Calculated properties

Calculations on interstitial C in a bcc Mo Σ27 (1 -4 1)/(-11 -4 5) asymmetric GB with 35.4° misorientation (rank 2 among 67 sites, lowest MLIP energy first, solute density 0.79 nm⁻²) with PBEsol + Landauer transport (remark: the same calculation in r2SCAN missed its lab check on pure metals' clean boundaries; the solute changed the boundary's structure) yield a RA_doped − RA_clean of 0.055 fΩ m², an AR of 0.964 fΩ m², a mean electron reflectivity seen from the (1 -4 1) grain of 55.2 %, a mean electron reflectivity seen from the (-11 -4 5) grain of 54.5 % and a Landauer conductance per unit area of 0.5690 ×10¹⁵ S/m².
With LAK + Landauer transport, we obtain for the P-doped (21-31) twin boundary in hcp Ru (interstitial solute, N/A = 1.07 nm⁻²) (remark: the same calculation in r2SCAN missed its lab check on pure metals' clean boundaries; may not be converged) a RA_doped − RA_clean of -0.001 fΩ m², an AR of 0.777 fΩ m², a R̄ of 54.2 % and a Landauer conductance per unit area of 0.6970 ×10¹⁵ S/m².
Calculations on the Ta-doped Σ3 (112)[1-10] symmetric tilt grain boundary of fcc Cu (occupying Cu lattice sites, 3.19 solutes per nm²) with PBEsol + Landauer transport (remark: the same calculation in r2SCAN missed its lab check on pure metals' clean boundaries; may not be converged) yield a RA_doped − RA_clean of 0.737 fΩ m², an AR of 0.841 fΩ m², a R̄ of 48.7 % and a Landauer conductance per unit area of 0.5794 ×10¹⁵ S/m².